{"formula": "BaSbO3", "sg": "Fm-3m, cubic", "xc": "DFT (r2SCAN)", "mh* along the heaviest direction [mₑ]": 0.62, "energy separation to the next band at the valence band maximum [eV]": 2.73, "closest approach in energy of the next band to the lowest conduction band in the vicinity of the CBM [eV]": 3.05, "minimum VB1–VB2 splitting over states near the VBM [eV]": 2.23, "energy separation between the CBM and the opposite-spin conduction band edge [eV]": 0.00, "splitting between the spin-up and spin-down valence band maxima [eV]": 0.00}
{"formula": "Sn(SCN)2", "sg": "P-1, triclinic", "xc": "r2SCAN+rVV10", "mh* along the heaviest direction [mₑ]": 4.71, "energy separation to the next band at the valence band maximum [eV]": 0.27, "closest approach in energy of the next band to the lowest conduction band in the vicinity of the CBM [eV]": 0.52, "minimum VB1–VB2 splitting over states near the VBM [eV]": 0.01}
{"formula": "KSnAs", "sg": "P63mc, hexagonal", "xc": "r2SCAN+rVV10", "mh* along the heaviest direction [mₑ]": 1.75, "energy separation to the next band at the valence band maximum [eV]": 0.83, "closest approach in energy of the next band to the lowest conduction band in the vicinity of the CBM [eV]": 0.56, "minimum VB1–VB2 splitting over states near the VBM [eV]": 0.69, "max(⟨me*⟩, ⟨mh*⟩) [mₑ]": 0.41, "contrast in directionality between electrons and holes": 15.7}
{"formula": "Ba8HfSn7O24", "sg": "I4/mmm, tetragonal", "xc": "DFT (r2SCAN)", "mh* along the heaviest direction [mₑ]": 2.00, "energy separation to the next band at the valence band maximum [eV]": 0.00, "closest approach in energy of the next band to the lowest conduction band in the vicinity of the CBM [eV]": 2.76, "minimum VB1–VB2 splitting over states near the VBM [eV]": 0.00, "energy separation between the CBM and the opposite-spin conduction band edge [eV]": 0.00, "splitting between the spin-up and spin-down valence band maxima [eV]": 0.00}
{"formula": "BiBO3", "sg": "R-3c, rhombohedral", "xc": "DFT (r2SCAN)", "mh* along the heaviest direction [mₑ]": 1.02, "energy separation to the next band at the valence band maximum [eV]": 2.03, "closest approach in energy of the next band to the lowest conduction band in the vicinity of the CBM [eV]": 0.63, "minimum VB1–VB2 splitting over states near the VBM [eV]": 1.93}
{"formula": "CrSeBr", "sg": "I41md, tetragonal", "xc": "r2SCAN+rVV10", "mh* along the heaviest direction [mₑ]": 3.94, "energy separation to the next band at the valence band maximum [eV]": 0.02, "closest approach in energy of the next band to the lowest conduction band in the vicinity of the CBM [eV]": 0.00, "minimum VB1–VB2 splitting over states near the VBM [eV]": 0.00}
{"formula": "ZnIn2Te4", "sg": "I-4, tetragonal", "xc": "r2SCAN+rVV10", "mh* along the heaviest direction [mₑ]": 0.57, "energy separation to the next band at the valence band maximum [eV]": 0.00, "closest approach in energy of the next band to the lowest conduction band in the vicinity of the CBM [eV]": 0.30, "minimum VB1–VB2 splitting over states near the VBM [eV]": 0.00, "energy separation between the CBM and the opposite-spin conduction band edge [eV]": 0.00, "splitting between the spin-up and spin-down valence band maxima [eV]": 0.00}
{"formula": "TlSbSe2", "sg": "C2/c", "xc": "DFT (r2SCAN)", "mh* along the heaviest direction [mₑ]": 4.48, "energy separation to the next band at the valence band maximum [eV]": 0.22, "closest approach in energy of the next band to the lowest conduction band in the vicinity of the CBM [eV]": 0.84, "minimum VB1–VB2 splitting over states near the VBM [eV]": 0.00, "maximum electron or hole effective mass over all directions [mₑ]": 4.48}
{"formula": "ZrGeTe3Se", "sg": "Pnma", "xc": "r2SCAN+rVV10", "mh* along the heaviest direction [mₑ]": 0.69, "energy separation to the next band at the valence band maximum [eV]": 0.26, "closest approach in energy of the next band to the lowest conduction band in the vicinity of the CBM [eV]": 0.00, "minimum VB1–VB2 splitting over states near the VBM [eV]": 0.19, "energy separation between the CBM and the opposite-spin conduction band edge [eV]": 0.00, "splitting between the spin-up and spin-down valence band maxima [eV]": 0.00}
{"formula": "Te2S", "sg": "C2, monoclinic", "xc": "DFT (r2SCAN)", "mh* along the heaviest direction [mₑ]": 1.86, "energy separation to the next band at the valence band maximum [eV]": 1.09, "closest approach in energy of the next band to the lowest conduction band in the vicinity of the CBM [eV]": 0.41, "minimum VB1–VB2 splitting over states near the VBM [eV]": 0.24, "Nv*K* (holes)": 12.0}
{"formula": "Y3InO6", "sg": "Ia-3, cubic", "xc": "DFT (r2SCAN)", "mh* along the heaviest direction [mₑ]": 9.00, "energy separation to the next band at the valence band maximum [eV]": 0.11, "closest approach in energy of the next band to the lowest conduction band in the vicinity of the CBM [eV]": 2.20, "minimum VB1–VB2 splitting over states near the VBM [eV]": 0.00, "energy separation between the CBM and the opposite-spin conduction band edge [eV]": 0.00, "splitting between the spin-up and spin-down valence band maxima [eV]": 0.00}
{"formula": "InSeCl", "sg": "Pmmn", "xc": "r2SCAN+rVV10", "remark": "or more", "mh* along the heaviest direction [mₑ]": 50}
{"formula": "NbSe2I2", "sg": "P-1, triclinic", "xc": "r2SCAN+rVV10", "mh* along the heaviest direction [mₑ]": 3.98, "energy separation to the next band at the valence band maximum [eV]": 0.72, "closest approach in energy of the next band to the lowest conduction band in the vicinity of the CBM [eV]": 0.52, "minimum VB1–VB2 splitting over states near the VBM [eV]": 0.58, "mean valence-band hole mass parallel to the layers [mₑ]": 2.72}
{"formula": "Na2CoInH6", "sg": "Fm-3m", "xc": "DFT (r2SCAN)", "mh* along the heaviest direction [mₑ]": 0.04, "energy separation to the next band at the valence band maximum [eV]": 1.84, "closest approach in energy of the next band to the lowest conduction band in the vicinity of the CBM [eV]": 0.00, "minimum VB1–VB2 splitting over states near the VBM [eV]": 1.74, "Nv*K* (electrons)": 88.7}
{"formula": "GaGeSe", "sg": "P-3m1, trigonal", "xc": "r2SCAN+rVV10", "remark": "or more", "mh* along the heaviest direction [mₑ]": 50}
{"formula": "LiMnP", "sg": "R-3m, rhombohedral", "xc": "DFT (r2SCAN)", "mh* along the heaviest direction [mₑ]": 3.47, "energy separation to the next band at the valence band maximum [eV]": 0.15, "closest approach in energy of the next band to the lowest conduction band in the vicinity of the CBM [eV]": 0.34, "minimum VB1–VB2 splitting over states near the VBM [eV]": 0.00}
{"formula": "scheelite-type LuAsO4", "xc": "DFT (r2SCAN)", "mh* along the heaviest direction [mₑ]": 10.23, "energy separation to the next band at the valence band maximum [eV]": 0.00, "closest approach in energy of the next band to the lowest conduction band in the vicinity of the CBM [eV]": 1.97, "minimum VB1–VB2 splitting over states near the VBM [eV]": 0.00, "energy separation between the CBM and the opposite-spin conduction band edge [eV]": 0.00, "splitting between the spin-up and spin-down valence band maxima [eV]": 0.00}
{"formula": "gamma-GaSe", "sg": "R3m", "lab value": "GaSe (phase not stated): hole mass 0.5 m_e (density-of-states, approximate value, p-type, Hall constant)", "xc": "r2SCAN+rVV10", "mh* along the heaviest direction [mₑ]": 1.59, "energy separation to the next band at the valence band maximum [eV]": 1.30, "closest approach in energy of the next band to the lowest conduction band in the vicinity of the CBM [eV]": 0.56, "minimum VB1–VB2 splitting over states near the VBM [eV]": 1.21, "mean conduction-band effective mass parallel to the layers [mₑ]": 0.24}
{"formula": "GaAlSe2", "sg": "R3m", "xc": "r2SCAN+rVV10", "mh* along the heaviest direction [mₑ]": 2.13, "energy separation to the next band at the valence band maximum [eV]": 1.04, "closest approach in energy of the next band to the lowest conduction band in the vicinity of the CBM [eV]": 0.77, "minimum VB1–VB2 splitting over states near the VBM [eV]": 0.96, "energy separation between the CBM and the opposite-spin conduction band edge [eV]": 0.00, "splitting between the spin-up and spin-down valence band maxima [eV]": 0.00}
{"formula": "orthorhombic MgSiN2", "xc": "DFT (r2SCAN)", "mh* along the heaviest direction [mₑ]": 3.16, "energy separation to the next band at the valence band maximum [eV]": 0.00, "closest approach in energy of the next band to the lowest conduction band in the vicinity of the CBM [eV]": 1.09, "minimum VB1–VB2 splitting over states near the VBM [eV]": 0.00}
{"formula": "SrLaFe2N3", "sg": "C2, monoclinic", "xc": "DFT (r2SCAN)", "mh* along the heaviest direction [mₑ]": 9.78, "energy separation to the next band at the valence band maximum [eV]": 0.78, "closest approach in energy of the next band to the lowest conduction band in the vicinity of the CBM [eV]": 0.02, "minimum VB1–VB2 splitting over states near the VBM [eV]": 0.50, "energy separation between the CBM and the opposite-spin conduction band edge [eV]": 0.00, "splitting between the spin-up and spin-down valence band maxima [eV]": 0.00}
{"formula": "Y3InSb4O16", "sg": "P2/c, monoclinic", "xc": "a calculation of effective masses (r2SCAN on HSE06's structure, without spin-orbit coupling)", "remark": "or more", "mh* along the heaviest direction [mₑ]": 50}
{"formula": "InSCl", "sg": "R-3m, rhombohedral", "xc": "DFT (r2SCAN)", "remark": "or more", "mh* along the heaviest direction [mₑ]": 50}
{"formula": "BaO", "sg": "P63/mmc", "xc": "DFT (r2SCAN)", "mh* along the heaviest direction [mₑ]": 1.69, "energy separation to the next band at the valence band maximum [eV]": 0.53, "closest approach in energy of the next band to the lowest conduction band in the vicinity of the CBM [eV]": 2.47, "minimum VB1–VB2 splitting over states near the VBM [eV]": 0.16}
{"formula": "Ba2YNbO6", "sg": "Fm-3m, cubic", "xc": "DFT (r2SCAN)", "mh* along the heaviest direction [mₑ]": 2.19, "energy separation to the next band at the valence band maximum [eV]": 0.00, "closest approach in energy of the next band to the lowest conduction band in the vicinity of the CBM [eV]": 0.00, "minimum VB1–VB2 splitting over states near the VBM [eV]": 0.00}
{"formula": "W2MoSe6", "sg": "P-62m, hexagonal", "xc": "DFT (r2SCAN)", "mh* along the heaviest direction [mₑ]": 2.98, "energy separation to the next band at the valence band maximum [eV]": 0.00, "closest approach in energy of the next band to the lowest conduction band in the vicinity of the CBM [eV]": 0.15, "minimum VB1–VB2 splitting over states near the VBM [eV]": 0.00, "max(⟨me*⟩, ⟨mh*⟩) [mₑ]": 1.04}
{"formula": "In2HfS5", "sg": "P-3m1, trigonal", "xc": "r2SCAN+rVV10", "mh* along the heaviest direction [mₑ]": 33.24, "energy separation to the next band at the valence band maximum [eV]": 0.43, "closest approach in energy of the next band to the lowest conduction band in the vicinity of the CBM [eV]": 0.60, "minimum VB1–VB2 splitting over states near the VBM [eV]": 0.24, "mean conduction-band effective mass parallel to the layers [mₑ]": 0.29}
{"formula": "Bi2SiO5", "sg": "Cmc21, orthorhombic", "xc": "DFT (r2SCAN)", "mh* along the heaviest direction [mₑ]": 5.30, "energy separation to the next band at the valence band maximum [eV]": 0.57, "closest approach in energy of the next band to the lowest conduction band in the vicinity of the CBM [eV]": 0.92, "minimum VB1–VB2 splitting over states near the VBM [eV]": 0.44}
{"formula": "Tl2PtTiSe4", "sg": "I4/mcm, tetragonal", "xc": "r2SCAN+rVV10", "mh* along the heaviest direction [mₑ]": 0.896, "energy separation to the next band at the valence band maximum [eV]": 0.74, "max(⟨me*⟩, ⟨mh*⟩) [mₑ]": 0.64, "contrast in directionality between electrons and holes": 2.1}
{"formula": "BaYCuSe3", "sg": "Cmcm, orthorhombic", "xc": "r2SCAN+rVV10", "mh* along the heaviest direction [mₑ]": 1.44, "energy separation to the next band at the valence band maximum [eV]": 0.09, "closest approach in energy of the next band to the lowest conduction band in the vicinity of the CBM [eV]": 0.47, "minimum VB1–VB2 splitting over states near the VBM [eV]": 0.02}
{"formula": "SbSeI", "sg": "Pnma", "xc": "DFT (r2SCAN)", "mh* along the heaviest direction [mₑ]": 1.37, "energy separation to the next band at the valence band maximum [eV]": 0.09, "closest approach in energy of the next band to the lowest conduction band in the vicinity of the CBM [eV]": 0.00, "minimum VB1–VB2 splitting over states near the VBM [eV]": 0.00, "mean m* of the heavier charge carrier (r²SCAN) [mₑ]": 1.06}
{"formula": "CaGa2As2", "sg": "R-3m", "xc": "r2SCAN+rVV10", "mh* along the heaviest direction [mₑ]": 0.33, "energy separation to the next band at the valence band maximum [eV]": 1.47, "closest approach in energy of the next band to the lowest conduction band in the vicinity of the CBM [eV]": 0.40, "minimum VB1–VB2 splitting over states near the VBM [eV]": 1.37, "max(⟨me*⟩, ⟨mh*⟩) [mₑ]": 0.23, "contrast in directionality between electrons and holes": 6.0}